DFT results

crystal	system	method	remark	In 3d core-level shift (CLS) from the mean In binding energy in the pristine film [eV]
amorphous-phase InGaZnO<sub>4</sub>	In atom (neighbours O at 2.12, 2.13, 2.16, 2.21, 2.33 and 2.52 Å; nearest metal Zn at 3.05 Å), defect-free, quenched sample 6	HSE06 ΔSCF on r2SCAN geometries	not checked against measurements; a learned potential made the glass	0.33